SrAu2In5 [Immm] was studied in r2SCAN, where its Im ε_inter at ħω = 0.5 eV equals 56, its Im ε_inter at ħω = 0.75 eV equals 62, its Im ε_inter at ħω = 1 eV equals 51, its Im ε_inter at ħω = 1.25 eV equals 45, its Im ε_inter at ħω = 1.5 eV equals 44 and its Im ε_inter at ħω = 2 eV equals 27.

monoclinic PSe3Cl [P21, #4] was studied in r2SCAN+rVV10 shifted to the HSE06 gap, where its calculated optical absorption onset relative to Eg equals 0.17 eV, its E_onset (direct absorption, α = 10/μm) equals 3.01 eV, its direct absorption coefficient at 589 nm equals 0.00 per μm and its η_max of an ideal 0.5 μm thick solar cell (direct transitions only) equals 8.1 %.

hexagonal CoMn3O8 [P63mc, #186] was studied in r2SCAN+U, where its cobalt 3d occupation number per atom equals 6.9, its occupied Co 3d band center relative to the valence band maximum equals -3.71 eV, its manganese 3d occupation number per atom equals 4.8, its occupied Mn 3d band center relative to the valence band maximum equals -4.14 eV, its oxygen 2p occupation number per atom equals 4.8 and its occupied O 2p band center relative to the valence band maximum equals -3.28 eV.

hexagonal NdRh3Si2 [P6/mmm, #191] was studied in r2SCAN, where its average imaginary part of the interband relative permittivity (800–2500 nm) equals 28.